Task: estimate the r2SCAN on HSE06 geometries result for a vacancy of Si in 4H-SiC (P63mc) (4H polytype, charge -1, spin 3/2, on the hexagonal site of Si, about C3v symmetry, nucleus: Si with 4 C at 1.89 Å, 4.66 Å from the atom with the most spin, mean of 3 alike).
Answer: integrated spin magnetization in the atom's Voronoi volume 0.005 electrons

Task: estimate the HSE06 result for Au on Si's site next to C on Si's site in diamond cubic Si (Fd-3m) (charge -1, spin 1, about C3v symmetry, nucleus: Si with 4 Si at 2.36 Å, 7.69 Å from the atom with the most spin, mean of 6 alike).
Answer: integrated spin magnetization in the atom's Voronoi volume 0.014 electrons, s-orbital spin population in the atom's PAW sphere 0.001 electrons and PAW-sphere p spin population of the atom 0.005 electrons

Task: estimate the r2SCAN on HSE06 geometries result for interstitial Ru in monoclinic HfO2 (P21/c) (charge -1, spin 1/2, about C1 symmetry, nucleus: Hf with 7 O at 2.11 to 2.29 Å and 1 Ru at 2.72 Å, 2.72 Å from the atom with the most spin) (remark: this charge is never the stable one).
Answer: integrated spin magnetization in the atom's Voronoi volume -0.022 electrons

Q: What does DD-PBE0 on HSE06 geometries give for the vacancy-vacancy pair (v(O)–v(O)) in alpha-quartz silicon dioxide (charge -1, spin 1/2, about C2 symmetry, nucleus: Si with 2 O at 1.68 Å and 2 Si at 2.53 Å, with the most spin)?
A: The integrated spin magnetization in the atom's Voronoi volume is 0.339 electrons.

Task: estimate the PBEsol on HSE06 geometries result for Au on Si's site in beta-Si3N4 (P63/m) (charge -2, spin 1/2, about C1 symmetry, nucleus: Au with 4 N at 2.04 to 2.16 Å, part of the defect and with the most spin).
Answer: integrated spin magnetization in the atom's Voronoi volume 0.423 electrons

Task: estimate the HSE06 result for Ti on Sn's site in rutile SnO2 (P42/mnm) (charge +1, spin 1/2, about C2v symmetry, nucleus: Sn with 6 O at 2.02 to 2.20 Å, 2.2 Å from the atom with the most spin, mean of 2 alike).
Answer: integrated spin magnetization in the atom's Voronoi volume -0.006 electrons, s-orbital spin population in the atom's PAW sphere -0.003 electrons, PAW-sphere p spin population of the atom -0.006 electrons, d-orbital spin population in the atom's PAW sphere -0.003 electrons and f-orbital spin population in the atom's PAW sphere 0.001 electrons